Calculated properties

Ru4Rh intermetallic (space group P-3m1); rev-vdW-DF2; density of states within about 0.4 eV of the Fermi level: 0.937 states/eV per atom
hafnium vanadium oxide (HfVO4) (space group C2/m), (1 0 0) surface, 18.1 Å film; DFT-r2SCAN; largest spin moment on one atom: 0.798 μB
Bi2Sb2Se3Te3 (space group P2/m), sheet, 2 layers; DFT (LDA); electron affinity: 5.15 eV
Ru4FeIr4 (space group I4/mmm), (110) surface, 11.3 Å film; DFT-r2SCAN; net moment: 0.34 μB/atom
La4Ag3Cu intermetallic (space group P4/mmm), (1 1 0) surface, 7.8 Å film; DFT-PBEsol; density of states within about 0.2 eV of the Fermi level: 1.199 states/eV per atom
Ca2YZn3 (space group P4/mmm), (110) surface, 10.1 Å film; r²SCAN+SOC (remark: doubtful: it includes the strain energy of another functional's geometry); surface energy: 0.85 J/m2
HfIr8 intermetallic (space group I4/mmm); TASK; density of states within about 0.2 eV of the Fermi level: 1.054 states/eV per atom
Zr6RuIn intermetallic (space group R-3), neutral In monovacancy, 32-atom cell, from the pure elements; DFT-PBEsol; defect formation energy: 3.50 eV
HfZrTaTiO8 (space group P2); DFT-r2SCAN; mean distance from Hf to its 6 nearest neighbours: 2.067 Å; mean distance from Zr to its 6 nearest neighbours: 2.088 Å
Cs2Zn3Cd5P2As4 (space group Fmm2); DFT-r2SCAN; density: 5.585 g/cm³; mean distance to the nearest neighbour: 2.749 Å; lattice constant a: 8.679 Å; lattice constant b: 8.812 Å; lattice constant c: 21.55 Å; mean distance from Zn to its 4 nearest neighbours: 2.654 Å
KMgSbCl6 (space group P312), (11-20) surface, 6.7 Å film; SCAN+rVV10 (remark: doubtful: it includes the strain energy of another functional's geometry); surface energy: 0.20 J/m2
Sc4HfCu5 intermetallic (space group P4/mmm), (1 0 1) surface, 9.4 Å film; DFT-r2SCAN; density of states within about 0.2 eV of the Fermi level: 0.873 states/eV per atom
niobium molybdenum selenide (NbMo2Se6) (space group Cm); r²SCAN+D3(BJ); density of states within about 0.2 eV of the Fermi level: 0.386 states/eV per atom
Zn5S2SeTe2 (space group I-4m2); DFT-PBEsol; lowest optical phonon at the zone centre (negative if imaginary): 43.87 cm⁻¹
indium gallium aluminum arsenide (In4GaAl2As7) (space group Cm); DFT-HSE06; computed widest gap near the Fermi level: 1.060 eV; computed gap between filled and empty levels: 1.060 eV
Ru4Co3Ir5 intermetallic (space group C2); DFT-r2SCAN; computed band gap: 0.00 eV